Q: What does PET-OMATPES, in a cluster expansion on structures that the potential relaxed and DFT didn't give for VMo$_{2}$P [I-42m] (pair: Mo V)?
A: The E$_{ord}$ (MLIP-CE) is -25 meV/atom.